Calculated properties

Formula; Symmetry; System; Functional; Result; expt.
Ba2MgTaO6; Fm-3m; -; r²SCAN+rVV10; "maximum local magnetic moment 0.17 μ_B; spontaneous magnetization 0.09 T; absolute spin polarisation at the Fermi level 99 %; energy advantage of parallel spin alignment over the best alternative arrangement 7 meV per magnetic atom"; -
BaPt2Be2; I4/mmm; (105) slab; DFT (r2SCAN); γ_surf 1.04 J/m^2; -
Tc5Si3; I4/mcm; (110) slab; DFT (r2SCAN); γ_surf 2.32 J/m^2; -
Ni10Ge2SbO16; R-3m; -; DFT (r2SCAN); "calculated density 6.32 g/cc; energy above the convex hull of competing phases 67 meV atom⁻¹; cohesive energy of the solid 4.83 eV atom⁻¹; density of states at the Fermi level 0.34 per eV per atom"; -
La3Mg2N4; R-3m; -; DFT-PBEsol; magnetic moment 0.00 μB/atom; -
Hf3C2; P-3m1; (0001) slab; r²SCAN+D4; γ_surf 1.89 J/m^2; -
TaCuSi; P4/nmm; -; DFT (r2SCAN); bulk modulus B_0 208 GPa; -
MgPt2Al4; R-3m; -; DFT-PBEsol; "calculated density 7.78 g/cc; density of states at the Fermi level 0.26 per eV per atom"; -
ZnAl2TiN4; Pmn2_1; -; DFT (r2SCAN); bulk modulus B_0 191 GPa; -
ordered K1.5Na1.5Bi; P-4m2; -; r²SCAN+rVV10; "calculated density 3.93 g/cc; energy above the convex hull of competing phases 15 meV atom⁻¹; cohesive energy of the solid 1.93 eV atom⁻¹"; -
RaAu; Cmcm; -; linear response in r²SCAN; λ_ep (r2SCAN) 0.37; -
Hf2Mn3Ir; R-3m; -; DFT (r2SCAN); "solar absorptance of a flat surface 43 %; visible light transmittance of a film 10 nm thick 20 %; plasmonic quality factor −ε_1/ε_2 at 633 nm 0.00; reflectance at 633 nm 54 %; imaginary part of the interband dielectric function averaged over 800–2500 nm 40.8; average 700–1350 nm optical absorption per particle volume for a small spherical nanoparticle in water 4.5 μm² per μm³"; -
In2AlF9; P321; -; DFT (r2SCAN); volume 15.4 Å³/atom; -
K2MgH4; I4/mmm; -; hybrid DFT (HSE06); calculated electronic band gap 4.56 eV; -
CaLaCo2H6; Fm-3m; (221) slab; DFT (r2SCAN); γ_surf 0.70 J/m^2; -
Sb2O3F3; Amm2; -; r²SCAN+rVV10; "calculated density 4.11 g/cc; energy above the convex hull of competing phases 229 meV atom⁻¹; cohesive energy of the solid 3.85 eV atom⁻¹; density of states at the Fermi level 0.13 per eV per atom"; -
ZnV4Se8; F-43m; -; DFT (r2SCAN); formation energy -0.93 eV atom⁻¹; -
Ag2SiTe3; Cc; temperature: 600, bands: hse06, carriers: holes, doping: 19; perturbation theory (r²SCAN); high-frequency dielectric constant used as input to AMSET 10.9; -
CuNOF4; P2_1/m; -; r²SCAN+rVV10; magnetic moment 0.00 μB/atom; -
ScMoB4; Pbam; -; DFT (r2SCAN); magnetic moment 0.00 μB/atom; -
Se5S; P2/c; temperature: 300; Boltzmann equation in r²SCAN+rVV10; "average lattice thermal conductivity at 300 K from the Boltzmann transport equation with r2SCAN 0.86 W m-1 K-1; lattice thermal conductivity along the least conductive direction at 300 K (BTE, r2SCAN) 0.37 W m-1 K-1; anisotropy factor κ_lat(max)/κ_lat(min) at T = 300 K from the BTE with the r2SCAN meta-GGA 4.62; mean relative phonon linewidth at 300 K (BTE, r2SCAN) 5.17 %; ratio of coherence conductivity κ_c to total lattice thermal conductivity κ_L at 300 K (BTE with the r2SCAN functional) 17.78 %"; -
RbNb3Se3; P2_1/m; -; DFT (r2SCAN); bulk modulus B_0 28 GPa; -
SiC; Pnnm; (301) surface; DFT (r2SCAN); γ_surf 2.68 J/m^2; SiC (phase not stated): mean surface energy = 2.8 J/m² (ceramic)
Cu4MgNb2Te8; C222; temperature: 300; Boltzmann equation in r²SCAN; "average lattice thermal conductivity at 300 K from the Boltzmann transport equation with r2SCAN 2.79 W m-1 K-1; lattice thermal conductivity along the least conductive direction at 300 K (BTE, r2SCAN) 1.10 W m-1 K-1; anisotropy factor κ_lat(max)/κ_lat(min) at T = 300 K from the BTE with the r2SCAN meta-GGA 3.62; mean relative phonon linewidth at 300 K (BTE, r2SCAN) 1.30 %; ratio of coherence conductivity κ_c to total lattice thermal conductivity κ_L at 300 K (BTE with the r2SCAN functional) 2.00 %"; -